Compound  Symmetry  Functional  Remark  Formation energy [eV atom⁻¹]
ZrWTaC3  P3m1, No. 156  DFT-PBEsol  -  -0.52
defect chalcopyrite CdGa2S4  I-4  DFT-r2SCAN  doubtful: it includes the strain energy of another functional's geometry  -0.84
Lu3NTe3  P-62m  DFT (LDA)  doubtful: it includes the strain energy of another functional's geometry  -1.31
Pb2NbSnO6  P4mm, No. 99  MACE-MPA-0 (machine-learned potential)  doubtful: it relaxed to a cell whose proportions differ from the given one's by over 8%  -1.84